gaseous TaF5(PH3) (name: pentafluoro(phosphine)tantalum) was studied in binary-encounter-Bethe (BEB) theory on G0W0 levels//ωB97X-D3(BJ) (remark: not checked against measurements), where its peak electron-impact total ionization cross section (TICS) equals 13.8 Å² and its electron energy at the peak of the ionisation cross section equals 102 eV.

gaseous TiCl3(OSiMe3) (name: trichloro(trimethylsiloxo)titanium) was studied in binary-encounter-Bethe (BEB) theory on G0W0 levels//ωB97X-D3(BJ) (remark: not checked against measurements), where its peak electron-impact total ionization cross section (TICS) equals 27.4 Å² and its electron energy at the peak of the ionisation cross section equals 72 eV.

gaseous NFBr (name: bromofluoronitrogen) was studied in binary-encounter-Bethe (BEB) theory on G0W0 levels//ωB97X-D3(BJ) (remark: this method missed its lab check), where its peak electron-impact total ionization cross section (TICS) equals 6.65 Å².

Within binary-encounter-Bethe (BEB) theory on G0W0 levels//ωB97X-D3(BJ), gaseous CuCp(thf) (name: (cyclopentadienyl)(tetrahydrofuran)copper) (remark: not checked against measurements) is found to have a peak electron-impact total ionization cross section (TICS) of 29.2 Å² and an electron energy at the peak of the ionisation cross section of 81 eV.

gaseous CH2FBr (name: bromofluoromethane) was studied in binary-encounter-Bethe (BEB) theory on G0W0 levels//ωB97X-D3(BJ) (remark: this method missed its lab check), where its peak electron-impact total ionization cross section (TICS) equals 7.70 Å².

gaseous SeCl(NMe2) (name: chloro(dimethylamido)selenium) was studied in binary-encounter-Bethe (BEB) theory on G0W0 levels//ωB97X-D3(BJ) (remark: this method missed its lab check), where its peak electron-impact total ionization cross section (TICS) equals 16.2 Å².

gaseous ReOBr (name: bromooxorhenium) was studied in binary-encounter-Bethe (BEB) theory on G0W0 levels//ωB97X-D3(BJ) (remark: not checked against measurements), where its peak electron-impact total ionization cross section (TICS) equals 11.3 Å² and its electron energy at the peak of the ionisation cross section equals 70 eV.

gaseous GeCl2Br (name: bromodichlorogermyl radical) was studied in binary-encounter-Bethe (BEB) theory on Hartree-Fock orbitals with an ωB97M-V threshold (remark: this method missed its lab check), where its peak electron-impact total ionization cross section (TICS) equals 12.8 Å².

gaseous TaH2F (name: fluorodihydridotantalum) was studied in binary-encounter-Bethe (BEB) theory on G0W0 levels//ωB97X-D3(BJ) (remark: not checked against measurements), where its peak electron-impact total ionization cross section (TICS) equals 7.61 Å² and its electron energy at the peak of the ionisation cross section equals 70 eV.

gaseous CoF(iPr-amd) (name: (N,N'-diisopropylacetamidinato)fluorocobalt) was studied in binary-encounter-Bethe (BEB) theory on G0W0 levels//ωB97X-D3(BJ) (remark: not checked against measurements), where its peak electron-impact total ionization cross section (TICS) equals 30.4 Å² and its electron energy at the peak of the ionisation cross section equals 84 eV.

Within binary-encounter-Bethe (BEB) theory on G0W0 levels//ωB97X-D3(BJ), gaseous SiEtF2 (name: ethyldifluorosilicon) (remark: this method missed its lab check) is found to have a peak electron-impact total ionization cross section (TICS) of 10.7 Å².

Within binary-encounter-Bethe (BEB) theory on G0W0 levels//ωB97X-D3(BJ), gaseous B(CH2tBu)Cl2 (name: dichloro(neopentyl)borane) (remark: this method missed its lab check) is found to have a peak electron-impact total ionization cross section (TICS) of 22.9 Å².

gaseous MgCpBr (name: bromo(cyclopentadienyl)magnesium) was studied in binary-encounter-Bethe (BEB) theory on G0W0 levels//ωB97X-D3(BJ) (remark: this method missed its lab check), where its peak electron-impact total ionization cross section (TICS) equals 18.6 Å².

Within binary-encounter-Bethe (BEB) theory on G0W0 levels//ωB97X-D3(BJ), gaseous TiCl4(OH2) (name: aquatetrachlorotitanium) (remark: not checked against measurements) is found to have a peak electron-impact total ionization cross section (TICS) of 19.6 Å² and an electron energy at the peak of the ionisation cross section of 72 eV.

Within binary-encounter-Bethe (BEB) theory on G0W0 levels//ωB97X-D3(BJ), gaseous NiH(iPr-amd) (name: (N,N'-diisopropylacetamidinato)hydridonickel) (remark: not checked against measurements) is found to have a peak electron-impact total ionization cross section (TICS) of 29.7 Å² and an electron energy at the peak of the ionisation cross section of 82 eV.

Within binary-encounter-Bethe (BEB) theory on G0W0 levels//ωB97X-D3(BJ), gaseous BMe2(AsH3) (name: (arsine)dimethylboron) (remark: this method missed its lab check) is found to have a peak electron-impact total ionization cross section (TICS) of 15.1 Å².